Simulation summary

1. SnO (#29): r2SCAN+rVV10 calculated band gap 1.87 eV [experiment: SnO (P4/nmm): band gap = 0.7 eV]
2. Pt3Rh (#187), in the Pt3Au lattice: hybrid DFT (HSE06) calculated band gap 0.00 eV
3. CaNbO3 (#74): HISS calculated band gap 0.00 eV
4. TiB2 (#141): hybrid DFT (HSE06) calculated band gap 0.00 eV [experiment: TiB2 (phase not stated): band gap = 0 eV (a metal, no gap)]
5. K2PbSeSO8 (R3m): r2SCAN+rVV10 calculated band gap 4.57 eV
6. HfTaNb (P3m1): PBEsol+SOC calculated band gap 0.00 eV
7. PbMg2CdZn2Se6 (#8): hybrid DFT (HSE06) calculated band gap 2.21 eV
8. TiCrC2 (R3m): hybrid DFT (HSE06) calculated band gap 0.00 eV
9. Zr2Ag3Ge (#25): HSE12s calculated band gap 0.00 eV
10. LuAlO3 (#155), in the GaAlO3 lattice: DD-PBE0 calculated band gap 7.97 eV
11. Lu3ScC2Cl4 (#6): LAK calculated band gap 1.26 eV
12. ScTaO4 (#15), in the YTaO4 lattice: hybrid DFT (HSE06) calculated band gap 5.18 eV
13. CsVOBr3Cl (#1), in the RbVOBr3Cl lattice: hybrid DFT (HSE06) calculated band gap 2.14 eV
14. In2AlAsSb2 (#156), (0001) plane strained biaxially by -1%: LC-ωPBE calculated band gap 4.65 eV
15. C2Si3 (C2/m): DFT-PBEsol calculated band gap 0.00 eV
16. Co2SbAsSe2 (#4), in the Co2SbAsS2 lattice: hybrid DFT (HSE06) calculated band gap 1.26 eV